Relaxed structures from a DFT study of these cases:
- cleavage on the (110) plane of Pt2Si (I4/mmm)
- the (110) surface of Pt2Si (I4/mmm)

They can include metastable forms, forms that only their symmetry keeps from distorting, and reference structures, such as a clean host or a free molecule. Many lattices were held, and may come from another functional. Learned potentials proposed many of the starting structures, and made any amorphous part.

A slab (12 Pt and 6 Si atoms), relaxed in r2SCAN with the first 4 atoms held:
18
Lattice="4.0805 0 0 0.2703 4.0715 0 0 0 29.2" pbc="T T F"
Si 0 0 13.22
Pt 2.04 0 14.614
Pt 0.135 2.036 14.614
Si 2.175 2.036 16.008
Pt 0.135 2.036 6.4
Si 0 0 7.564
Pt 2.04 0 8.953
Pt 0.135 2.036 9.058
Si 2.175 2.036 10.391
Pt 2.04 0 11.828
Pt 0.135 2.036 11.814
Pt 2.04 0 17.415
Pt 0.135 2.036 17.401
Si 0 0 18.838
Pt 2.04 0 20.171
Pt 0.135 2.036 20.276
Si 2.175 2.036 21.664
Pt 2.04 0 22.828

A slab (12 Pt and 6 Si atoms), relaxed in r2SCAN with the first 4 atoms held:
18
Lattice="4.0805 0 0 0.2703 4.0715 0 0 0 29.2" pbc="T T F"
Si 4.079 0.001 13.221
Pt 2.039 0.001 14.615
Pt 4.215 2.037 14.615
Si 2.174 2.037 16.009
Pt 1.227 1.935 6.808
Si 0.323 4.028 7.44
Pt 2.135 0.018 8.797
Pt 0.156 2.029 9.164
Si 2.186 2.043 10.411
Pt 2.034 0.003 11.784
Pt 4.206 2.038 11.862
Pt 2.048 0 17.368
Pt 0.14 2.035 17.446
Si 4.338 4.067 18.819
Pt 2.017 0.01 20.066
Pt 4.119 2.02 20.433
Si 2.12 2.082 21.79
Pt 0.946 0.103 22.421

A slab (12 Pt and 6 Si atoms), relaxed in r2SCAN with the first 6 atoms held:
18
Lattice="4.0805 0 0 0.2703 4.0715 0 0 0 27.8" pbc="T T F"
Si 2.175 2.036 11.826
Pt 2.04 0 13.22
Pt 0.135 2.036 13.22
Si 0 0 14.614
Pt 2.04 0 16.008
Pt 0.135 2.036 16.008
Si 2.179 2.032 6.372
Pt 0.14 2.031 7.603
Pt 2.316 4.067 7.603
Si 0.273 4.069 9.007
Pt 2.043 0 10.422
Pt 0.137 2.034 10.422
Si 2.175 2.04 17.428
Pt 2.037 0.005 18.791
Pt 4.213 2.042 18.792
Si 4.079 0.011 20.32
Pt 2.038 0.014 21.559
Pt 4.211 2.048 21.559

A slab (24 Pt and 12 Si atoms), relaxed in r2SCAN with the first 12 atoms held:
36
Lattice="3.8102 -4.0715 0 4.3508 4.0715 0 0 0 27.8" pbc="T T F"
Si 1.905 -2.036 11.826
Si 2.175 2.036 11.826
Pt 3.945 -2.036 13.22
Pt 2.04 0 13.22
Pt 6.121 0 13.22
Pt 4.216 2.036 13.22
Si 0 0 14.614
Si 4.08 0 14.614
Pt 3.945 -2.036 16.008
Pt 2.04 0 16.008
Pt 6.121 0 16.008
Pt 4.216 2.036 16.008
Si 1.905 -2.036 6.366
Si 2.175 2.036 6.366
Pt 3.945 -2.036 7.6
Pt 2.04 0 7.6
Pt 6.121 0 7.6
Pt 4.216 2.036 7.6
Si 0 0 9.01
Si 4.08 0 9.01
Pt 3.945 -2.036 10.423
Pt 2.04 0 10.423
Pt 6.121 0 10.423
Pt 4.216 2.036 10.423
Si 1.905 -2.036 17.427
Si 2.175 2.036 17.427
Pt 3.945 -2.036 18.794
Pt 2.04 0 18.794
Pt 6.121 0 18.794
Pt 4.216 2.036 18.794
Si 0 0 20.321
Si 4.08 0 20.321
Pt 3.945 -2.036 21.567
Pt 2.04 0 21.567
Pt 6.121 0 21.567
Pt 4.216 2.036 21.567

A slab (24 Pt and 12 Si atoms), relaxed in r2SCAN with the first 10 atoms held:
36
Lattice="3.8102 -4.0715 0 4.3508 4.0715 0 0 0 29.2" pbc="T T F"
Pt 3.945 -2.034 13.22
Pt 2.04 0.002 13.22
Pt 6.121 0.002 13.22
Pt 4.216 2.038 13.22
Si 3.81 -4.07 14.614
Si 4.08 0.002 14.614
Pt 3.945 -2.034 16.008
Pt 2.04 0.002 16.008
Pt 6.121 0.002 16.008
Pt 4.216 2.038 16.008
Si 1.905 -2.034 6.569
Pt 3.996 -2.034 7.601
Pt 6.118 -0.048 7.601
Pt 2.043 0.052 7.601
Pt 4.165 2.038 7.601
Si 4.08 0.002 8.93
Si 3.81 -4.07 8.952
Pt 3.951 -2.029 10.42
Pt 2.045 0.007 10.42
Pt 6.116 -0.003 10.42
Pt 4.21 2.033 10.42
Si 1.905 -2.034 11.794
Si 5.985 -2.034 11.801
Si 1.905 -2.034 17.426
Si 5.985 -2.034 17.433
Pt 3.94 -2.038 18.807
Pt 2.035 -0.003 18.807
Pt 6.126 0.007 18.807
Pt 4.221 2.042 18.807
Si 3.81 -4.07 20.298
Si 4.08 0.002 20.275
Pt 3.895 -2.033 21.627
Pt 2.037 -0.048 21.627
Pt 6.123 0.052 21.627
Pt 4.266 2.037 21.627
Si 5.985 -2.034 22.658

A slab (24 Pt and 12 Si atoms), relaxed in r2SCAN with the first 12 atoms held:
36
Lattice="4.0805 0 0 0.5406 8.1431 0 0 0 27.8" pbc="T T F"
Si 2.175 2.036 11.826
Si 2.446 6.107 11.826
Pt 2.04 0 13.22
Pt 0.135 2.036 13.22
Pt 2.311 4.072 13.22
Pt 0.405 6.107 13.22
Si 0 0 14.614
Si 0.27 4.072 14.614
Pt 2.04 0 16.008
Pt 0.135 2.036 16.008
Pt 2.311 4.072 16.008
Pt 0.405 6.107 16.008
Si 2.175 2.036 6.373
Si 2.446 6.107 6.373
Pt 2.04 0 7.607
Pt 0.135 2.036 7.605
Pt 2.311 4.072 7.607
Pt 0.405 6.107 7.605
Si 0 0 9.016
Si 0.27 4.072 9.016
Pt 2.04 0 10.426
Pt 0.135 2.036 10.425
Pt 2.311 4.072 10.426
Pt 0.405 6.107 10.425
Si 2.175 2.036 17.429
Si 2.446 6.107 17.429
Pt 2.04 0 18.794
Pt 0.135 2.036 18.795
Pt 2.311 4.072 18.794
Pt 0.405 6.107 18.795
Si 0 0 20.322
Si 0.27 4.072 20.322
Pt 2.04 0 21.567
Pt 0.135 2.036 21.566
Pt 2.311 4.072 21.567
Pt 0.405 6.107 21.566

A slab (24 Pt and 12 Si atoms), relaxed in r2SCAN with the first 10 atoms held:
36
Lattice="4.0805 0 0 0.5406 8.1431 0 0 0 29.2" pbc="T T F"
Pt 2.04 0.002 13.22
Pt 0.135 2.038 13.22
Pt 2.31 4.074 13.22
Pt 0.405 6.11 13.22
Si 0 0.002 14.614
Si 0.27 4.074 14.614
Pt 2.04 0.002 16.008
Pt 0.135 2.038 16.008
Pt 2.31 4.074 16.008
Pt 0.405 6.11 16.008
Si 2.445 6.11 6.492
Pt 2.037 0.045 7.591
Pt 2.313 4.031 7.591
Pt 0.405 6.11 7.612
Pt 0.135 2.038 7.662
Si 4.071 0.039 8.956
Si 0.279 4.037 8.956
Pt 2.04 0.008 10.421
Pt 2.311 4.068 10.421
Pt 0.405 6.11 10.401
Pt 0.135 2.038 10.455
Si 2.175 2.038 11.82
Si 2.445 6.11 11.806
Si 2.175 2.038 17.408
Si 2.445 6.11 17.422
Pt 2.04 0.008 18.807
Pt 0.135 2.038 18.773
Pt 2.311 4.068 18.807
Pt 0.405 6.11 18.826
Si 4.071 0.039 20.272
Si 0.279 4.037 20.272
Pt 2.037 0.045 21.636
Pt 0.135 2.038 21.565
Pt 2.313 4.031 21.636
Pt 0.405 6.11 21.616
Si 2.445 6.11 22.736
